{"formula": "Al3Na4Si3O12Cl", "sg": "P-43n, #218", "xc": "r²SCAN", "B/G": 1.93, "longitudinal speed of sound [km s⁻¹]": 6.58, "shear wave velocity [km s⁻¹]": 3.64, "average elastic wave velocity vm [km s⁻¹]": 4.06, "Debye temperature (ΘD) [K]": 488, "glass limit of κ_lat [W m⁻¹ K⁻¹]": 1.3}
{"formula": "Tl2UPuSe4", "sg": "P2/m", "xc": "r2SCAN+rVV10", "electron effective mass at 3° from the a axis [m₀]": 2.3, "electron effective mass along b [m₀]": 6.8, "me* (3° from c*) [m₀]": 38}
{"formula": "UTlRb2Cl8", "sg": "P2/m, #10", "xc": "HSE", "computed bandgap energy [eV]": 1.40}
{"formula": "PdGdH4", "sg": "Cmcm, #63", "xc": "r²SCAN", "cell volume per atom [Å3/atom]": 9.6}
{"formula": "Y12Cu5Al", "sg": "Immm", "xc": "r²SCAN", "cell volume per atom [Å3/atom]": 25.7}
{"formula": "IrSrB", "sg": "Cmce, #64", "xc": "r²SCAN", "optical dielectric constant (real part, 633 nm)": 1.3, "imaginary part of the relative permittivity at 633 nm": 12}
{"formula": "RhCrAsO6", "sg": "P-31c, #163", "xc": "r2SCAN+U", "cell volume per atom [Å3/atom]": 9.6}
{"formula": "MoInMgO4", "sg": "Imma, #74", "xc": "r2SCAN+U", "number of 5s electrons per indium atom in filled states": 0.5, "band center ε_5s − E_VBM of occupied In states [eV]": -5.76, "number of 5p electrons per indium atom in filled states": 0.7, "band center ε_5p − E_VBM of occupied In states [eV]": -4.40, "number of 4d electrons per molybdenum atom in filled states": 4.1, "band center ε_4d − E_VBM of occupied Mo states [eV]": -2.42}